With r2SCAN meta-GGA, we obtain for LiMgAlTeO$_{6}$ in R3, no. 146 a formation enthalpy of -2.24 eV/atom.
Calculations on inverse spinel NiAl$_{2}$O$_{4}$ in P4$_{1}$22, no. 91 with r²SCAN+U yield a calculated density of 4.52 g cm⁻³ and an E$_{hull}$ (compound itself excluded from the hull) of -15 meV/atom. In the lab, NiAl2O4 (Fd-3m) shows a density of 4.45 g/cm³ (293 K).
With r2SCAN meta-GGA, we obtain for a (1-13)-oriented Li$_{7}$AlNb$_{2}$O$_{10}$ surface in P1, no. 1 an E$_{surf}$ of 0.89 J/m^2.
Calculations on monoclinic Y$_{2}$O$_{3}$ in C2/m, no. 12 with DD-RSH-CAM with spin-orbit coupling yield a computed energy by which the lowest direct gap exceeds the band gap with the DD-RSH-CAM functional of 0.24 eV.
Calculations on Mg8Co3Mn3O16 in C2/m with r²SCAN+U yield a V/N of 10.0 A^3/atom.
Calculations on PbMg$_{2}$O$_{4}$ in Imma, no. 74 with HSE06 hybrid DFT yield a computed E$_{g}$ (direct) of 2.54 eV and a computed electronic band gap E$_{g}$ with SOC included of 2.54 eV.
Calculations on LiPr$_{2}$SbO$_{6}$ in P2$_{1}$/c, no. 14 with HSE06 hybrid DFT (remark: 4f levels left out) yield a computed band gap of 6.01 eV.
With r2SCAN meta-GGA, we obtain for a (310)-oriented B2 RuAl surface an E$_{surf}$ of 2.71 J/m^2.
Calculations on HgZnSn$_{2}$P$_{4}$ in I-4, no. 82 with the study of doping limits (r²SCAN, against HSE06's band edges) yield a Fermi-level limit for hole doping, measured upward from the top of the valence band of 0.39 eV and an upper limit of the Fermi level under n-type doping, measured down from the CBM of -0.24 eV.
With r²SCAN+rVV10, we obtain for Ga$_{4}$Si$_{9}$P$_{10}$Te$_{3}$ in Pm-3, no. 200 a net magnetic moment μ of 0.00 μB per atom.
Calculations on V3GaSi5 in P3121 with r2SCAN meta-GGA yield a V/N of 12.8 A^3/atom.
Calculations on AgTaF$_{6}$ in P4$_{2}$/mcm, no. 132 with HSE06 hybrid DFT yield a computed E$_{g}$ (direct) of 5.56 eV.
Calculations on Y$_{2}$Ir$_{12}$Si$_{7}$ in P-6, no. 174 with r2SCAN meta-GGA yield a calculated density of 14.20 g cm⁻³, an E$_{hull}$ (compound itself excluded from the hull) of -16 meV/atom, a cohesive energy per atom of 6.93 eV/atom and a density of states at the Fermi energy of 0.26 per eV per atom.
With r2SCAN meta-GGA, we obtain for V$_{4}$Zn$_{2}$C$_{3}$ in P-3m1, no. 164 a V/N of 10.9 A^3/atom.
Calculations on the (010) surface of MgRhGa2 in Cmcm with r2SCAN meta-GGA yield a work function Φ of 3.77 eV.
Calculations on CsSc$_{3}$Zr$_{4}$N$_{8}$ in P2/m, no. 10 with r²SCAN+rVV10 yield a computed band gap of 0.00 eV.
Calculations on the (001) surface of ReGaSi in P4/nmm with RPBE yield an adsorption energy of atomic carbon at the GGA-RPBE level of 2.63 eV, an adsorption energy of atomic oxygen at the GGA-RPBE level of 0.47 eV and a RPBE adsorption energy of C relative to that of O of 2.16 eV.
With r²SCAN+rVV10, we obtain for CuGeAsTe in C2/m, no. 12 a net magnetic moment μ of 0.00 μB per atom.
Calculations on a (10-14)-oriented calcite-type AlBO$_{3}$ surface with HSE06, as a correction to r²SCAN+rVV10 yield an E$_{vac}$ − E$_{VBM}$ (HSE06) of 9.18 eV and a depth of the HSE06 conduction band minimum below the vacuum level of 1.22 eV.
With HSE06 hybrid DFT, we obtain for Y3ScO6 in Ia-3 a net magnetic moment μ of 0.00 μB per atom.
Calculations on Bi$_{4}$As$_{2}$Se$_{3}$ in P-3m1, no. 164 with HSE06 hybrid DFT yield a computed E$_{g}$ (direct) of 0.62 eV and a computed electronic band gap E$_{g}$ with SOC included of 0.00 eV.
With r²SCAN+rVV10, we obtain for La$_{5}$AgS$_{8}$ in I-4, no. 82 a formation enthalpy of -2.27 eV/atom.
Calculations on KCuZrSe$_{3}$ in Cmcm, no. 63 with HSE06 hybrid DFT yield a V/N of 24.6 A^3/atom.
With r2SCAN meta-GGA, we obtain for SrZnO$_{2}$ in P-4m2, no. 115 an incompressibility of 99 GPa.